DFT results

Crystal; Symmetry; Case; Method; Remark; Specific surface energy [J/m²]
In2LaMgZn (100); I-4m2; 9.0 Å thick film; HISS; doubtful: it includes the strain energy of another functional's geometry; 1.1